First-principles data

r2SCAN+rVV10 run on hydroxylated monoclinic HfO2(001), with 7.6 bridging OH per nm², C atom (in C7H11HfN; bonded to H, 2 C and Hf; one of 5 alike) of the adsorbed product of the step O-H* + O-Hf(C5H5)(NMe2)2* → (O)2Hf(C5H5)(NMe2)* + HNMe2 (earlier: HfCp(NMe2)3 binds at O-H and loses NMe2 as HNMe2), coverage 0.95 per nm² (remark: the product may have lower forms) finished: interatomic distance between bonded C and H atoms = 1.08 Å, d_min(C–C) = 1.41 Å, largest bonded C–C distance = 1.42 Å, interatomic distance between bonded C and Hf atoms = 2.57 Å, perpendicular height above the outermost heavy atom of the adsorbate-free substrate = 3.5 Å